DFT results

1. LiAu3Sn4 (space group P63mc): r2SCAN meta-GGA electrons per atom (filled shells, Au 5d) 9.6, band centre from the Fermi level (filled shells, Au 5d) -5.25 eV, electrons per atom (filled shells, Sn 5s) 1.6, band centre from the Fermi level (filled shells, Sn 5s) -7.15 eV, electrons per atom (filled shells, Sn 5p) 2.7, band centre from the Fermi level (filled shells, Sn 5p) -3.29 eV
2. YTaIr (space group Imma): r2SCAN meta-GGA electrons per atom (filled shells, Y 4d) 2.2, band centre from the Fermi level (filled shells, Y 4d) -2.09 eV, electrons per atom (filled shells, Ta 5d) 4.0, band centre from the Fermi level (filled shells, Ta 5d) -2.20 eV, electrons per atom (filled shells, Ir 5d) 7.9, band centre from the Fermi level (filled shells, Ir 5d) -3.17 eV
3. LaScIr2Ga2 (space group P-3m1): r2SCAN meta-GGA electrons per atom (filled shells, Ir 5d) 8.1, band centre from the Fermi level (filled shells, Ir 5d) -2.47 eV, electrons per atom (filled shells, Ga 4s) 1.2, band centre from the Fermi level (filled shells, Ga 4s) -6.85 eV, electrons per atom (filled shells, Ga 4p) 2.2, band centre from the Fermi level (filled shells, Ga 4p) -3.00 eV
4. La4Pt3Ag (space group Pmm2): r2SCAN meta-GGA electrons per atom (filled shells, Ag 4d) 9.7, band centre from the Fermi level (filled shells, Ag 4d) -5.57 eV
5. Ce4Mg7Ge6 (space group C2/m): r2SCAN meta-GGA electrons per atom (filled shells, Ce 5d) 2.3, band centre from the Fermi level (filled shells, Ce 5d) -2.34 eV, electrons per atom (filled shells, Ce 4f) 1.2, band centre from the Fermi level (filled shells, Ce 4f) -0.37 eV, electrons per atom (filled shells, Ge 4s) 1.5, band centre from the Fermi level (filled shells, Ge 4s) -8.59 eV
6. Rb3Tl2InI6 (space group C2/m): r²SCAN+rVV10 electrons per atom (filled shells, Rb 4p) 6.0, band centre from the valence band top (filled shells, Rb 4p) -10.38 eV, electrons per atom (filled shells, Tl 6s) 2.0, band centre from the valence band top (filled shells, Tl 6s) -4.10 eV, electrons per atom (filled shells, Tl 6p) 0.9, electrons per atom (filled shells, In 5s) 2.0
7. manganese tantalate (MnTa2O6) (space group P-31m): r²SCAN+U electrons per atom (filled shells, Mn 3d) 5.1, band centre from the valence band top (filled shells, Mn 3d) -1.96 eV, electrons per atom (filled shells, Ta 5d) 2.3, band centre from the valence band top (filled shells, Ta 5d) -4.55 eV, electrons per atom (filled shells, O 2p) 4.9, band centre from the valence band top (filled shells, O 2p) -3.22 eV
8. Ca2YRh4Sb3 (space group P-4m2): r2SCAN meta-GGA electrons per atom (filled shells, Y 4d) 2.2, band centre from the Fermi level (filled shells, Y 4d) -2.69 eV, electrons per atom (filled shells, Rh 4d) 8.6, band centre from the Fermi level (filled shells, Rh 4d) -2.51 eV, electrons per atom (filled shells, Sb 5s) 1.5, band centre from the Fermi level (filled shells, Sb 5s) -10.28 eV
9. CaMnRhSi2 (space group I-4m2): r2SCAN meta-GGA electrons per atom (filled shells, Mn 3d) 5.8, band centre from the Fermi level (filled shells, Mn 3d) -2.80 eV, electrons per atom (filled shells, Rh 4d) 8.5, band centre from the Fermi level (filled shells, Rh 4d) -3.22 eV, electrons per atom (filled shells, Si 3p) 3.2, band centre from the Fermi level (filled shells, Si 3p) -3.36 eV
10. CuFeIrS4 (space group Imma): r2SCAN meta-GGA electrons per atom (filled shells, Cu 3d) 9.6, band centre from the Fermi level (filled shells, Cu 3d) -2.48 eV, electrons per atom (filled shells, Fe 3d) 6.4, band centre from the Fermi level (filled shells, Fe 3d) -3.00 eV, electrons per atom (filled shells, Ir 5d) 7.5, band centre from the Fermi level (filled shells, Ir 5d) -3.09 eV
11. Ag4InF7 (space group P-1): r2SCAN meta-GGA electrons per atom (filled shells, F 2p) 5.6, band centre from the valence band top (filled shells, F 2p) -3.97 eV
12. C8H11Cl2NPtSe (space group P-1): r²SCAN+rVV10 electrons per atom (filled shells, N 2p) 3.9, band centre from the valence band top (filled shells, N 2p) -6.73 eV, electrons per atom (filled shells, H 1s) 0.6, band centre from the valence band top (filled shells, H 1s) -6.16 eV, electrons per atom (filled shells, Pt 5d) 8.6, band centre from the valence band top (filled shells, Pt 5d) -1.79 eV
13. C10H8ClN3O4 (space group P-1): r²SCAN+rVV10 electrons per atom (filled shells, N 2p) 2.7, band centre from the valence band top (filled shells, N 2p) -5.70 eV, electrons per atom (filled shells, Cl 3p) 5.0, band centre from the valence band top (filled shells, Cl 3p) -4.03 eV
14. La2YCBi (space group P4/mmm): r²SCAN+rVV10 electrons per atom (filled shells, Bi 6s) 1.6, band centre from the Fermi level (filled shells, Bi 6s) -11.31 eV, electrons per atom (filled shells, Bi 6p) 3.6, band centre from the Fermi level (filled shells, Bi 6p) -2.98 eV
15. Li2PaBr6 (space group P-31m): r²SCAN+rVV10 electrons per atom (filled shells, Pa 6d) 2.3, electrons per atom (filled shells, Pa 5f) 1.8, band centre from the valence band top (filled shells, Pa 5f) -1.31 eV, electrons per atom (filled shells, Br 4p) 5.4, band centre from the valence band top (filled shells, Br 4p) -3.48 eV
16. ordered RhGe0.25Si0.75 (space group Pm): r2SCAN meta-GGA electrons per atom (filled shells, Si 3p) 2.6, band centre from the Fermi level (filled shells, Si 3p) -4.23 eV
17. Bi(IO3)3 (space group P21/c): r2SCAN meta-GGA electrons per atom (filled shells, O 2p) 4.9, band centre from the valence band top (filled shells, O 2p) -2.38 eV
18. Sc6Ni5Pd (space group Cmmm): r2SCAN meta-GGA electrons per atom (filled shells, Sc 3d) 1.9, band centre from the Fermi level (filled shells, Sc 3d) -2.23 eV, electrons per atom (filled shells, Ni 3d) 8.9, band centre from the Fermi level (filled shells, Ni 3d) -2.07 eV, electrons per atom (filled shells, Pd 4d) 9.3, band centre from the Fermi level (filled shells, Pd 4d) -3.98 eV
19. Cs2KMgF6 (space group Fm-3m): r2SCAN meta-GGA electrons per atom (filled shells, Cs 5p) 5.9, band centre from the valence band top (filled shells, Cs 5p) -4.51 eV, electrons per atom (filled shells, K 3p) 6.0, band centre from the valence band top (filled shells, K 3p) -9.28 eV, electrons per atom (filled shells, F 2p) 5.9, band centre from the valence band top (filled shells, F 2p) -0.90 eV
20. Zr2Rh2In3 (space group C2/m): r2SCAN meta-GGA electrons per atom (filled shells, In 5p) 2.3, band centre from the Fermi level (filled shells, In 5p) -3.22 eV
21. Ru4IrGa5 (space group P4/mmm): r2SCAN meta-GGA electrons per atom (filled shells, Ru 4d) 7.5, band centre from the Fermi level (filled shells, Ru 4d) -2.08 eV, electrons per atom (filled shells, Ir 5d) 8.1, band centre from the Fermi level (filled shells, Ir 5d) -3.00 eV, electrons per atom (filled shells, Ga 4s) 0.9, band centre from the Fermi level (filled shells, Ga 4s) -7.65 eV
22. Ti5NiSb2 (space group I4/mcm): r2SCAN meta-GGA electrons per atom (filled shells, Ti 3d) 3.0, band centre from the Fermi level (filled shells, Ti 3d) -1.54 eV, electrons per atom (filled shells, Ni 3d) 8.7, band centre from the Fermi level (filled shells, Ni 3d) -2.52 eV, electrons per atom (filled shells, Sb 5s) 1.5, band centre from the Fermi level (filled shells, Sb 5s) -10.50 eV
23. Sr5Ca2Sn3N2 (space group Cmmm): r2SCAN meta-GGA electrons per atom (filled shells, Sn 5s) 1.7, band centre from the Fermi level (filled shells, Sn 5s) -6.87 eV, electrons per atom (filled shells, Sn 5p) 3.8, band centre from the Fermi level (filled shells, Sn 5p) -1.49 eV, electrons per atom (filled shells, N 2p) 4.9, band centre from the Fermi level (filled shells, N 2p) -1.72 eV
24. NaCuPO4 (space group P21/c): r²SCAN+U electrons per atom (filled shells, Cu 3d) 9.2, band centre from the valence band top (filled shells, Cu 3d) -3.43 eV, electrons per atom (filled shells, P 3p) 1.1, band centre from the valence band top (filled shells, P 3p) -5.37 eV, electrons per atom (filled shells, O 2p) 5.1, band centre from the valence band top (filled shells, O 2p) -3.14 eV